Ho3NbO7 (P-1); r2SCAN shifted to the HSE06 gap; refractive index (589 nm, 27° from c): 2.07; 589 nm refractive index along an indicatrix axis inclined at 39° to a: 2.08; refractive index at 589 nm for light polarized at 26° to b: 2.14
C10H14Cd2Cl4CuN4O8 (P-1); r2SCAN+rVV10 shifted to the HSE06 gap; refractive index (589 nm, 58° from c): 1.52; refractive index (589 nm, 34° from c): 1.75; 589 nm refractive index along an indicatrix axis inclined at 45° to a: 1.79
Cs2H2SiP4O14 (P-1); r2SCAN shifted to the HSE06 gap; refractive index at 589 nm for light polarized at 37° to b: 1.55; refractive index (589 nm, 27° from c): 1.55; 589 nm refractive index along an indicatrix axis inclined at 41° to a: 1.57
FeSn2Te2F2 (P-4m2); r2SCAN shifted to the HSE06 gap; refractive index at 589 nm (E ⊥ c): 3.97; refractive index at 589 nm for light polarized along c: 3.19
Ac2Mn2S5 (C2/m); r2SCAN shifted to the HSE06 gap; refractive index at 589 nm for light polarized at 26° to b: 2.63; 589 nm refractive index along an indicatrix axis inclined at 45° to a: 2.64; refractive index (589 nm, 18° from c): 2.78
NiMn5O4(BO3)2 (Pmc2_1); r2SCAN+U shifted to the HSE06 gap; refractive index at 589 nm for light polarized along a: 3.85; index of refraction along b at a wavelength of 589 nm: 1.95; refractive index at 589 nm for light polarized along c: 2.15
C2S7Cl6 (P-1); r2SCAN+rVV10 shifted to the HSE06 gap; refractive index (589 nm, 48° from c): 1.91; 589 nm refractive index along an indicatrix axis inclined at 25° to a: 1.92; refractive index at 589 nm for light polarized at 37° to b: 2.23
Cs3Sm2BiTe6 (C2/m); r2SCAN+rVV10 shifted to the HSE06 gap; refractive index along c* at a wavelength of 589 nm: 2.82; index of refraction along b at a wavelength of 589 nm: 3.14; refractive index at 589 nm for light polarized along a: 3.14
Bi2MnScO6 (C2/c); r2SCAN+U shifted to the HSE06 gap; index of refraction along b at a wavelength of 589 nm: 2.29; 589 nm refractive index along an indicatrix axis inclined at 10° to a: 2.37; refractive index (589 nm, 28° from c): 2.42
Cr2S3 (P-1); r2SCAN shifted to the HSE06 gap; refractive index (589 nm, 24° from c): 3.75; refractive index at 589 nm for light polarized at 14° to b: 3.84; 589 nm refractive index along an indicatrix axis inclined at 35° to a: 4.14
CsAlBP2O8(OH) (P21/c); r2SCAN shifted to the HSE06 gap; index of refraction along b at a wavelength of 589 nm: 1.58; 589 nm refractive index along an indicatrix axis inclined at 51° to a: 1.58; refractive index (589 nm, 36° from c): 1.59
GaCrRuO6 (P42nm); r2SCAN+U shifted to the HSE06 gap; refractive index at 589 nm (E ⊥ c): 4.25; refractive index at 589 nm for light polarized along c: 3.54